## monoclinic K2Na3Ag3Se4 (space group Cm, No. 8)
DFT-PBE results
m_e*: 0.25 m0

## In3Ga2P5 (space group I-4m2), +2.4% uniaxial strain along [100]
DFT (LDA) results
m_e*: 0.07 m0

## tetragonal LiAgGa2S4 (space group I-42m, No. 121), -1.2% equibiaxial strain in (001)
DFT-PBEsol results
remark: doubtful: the differences between the cells may be largely numerical noise or rounding
m_e*: 0.23 m0

## Ga3Al2As2Sb3 (space group Imm2)
WC results
m_e*: 0.04 m0